First-principles data

We ran revTPSS on Li2CdGeO4 in C2221 and found that its m_e* is 0.39 mₑ.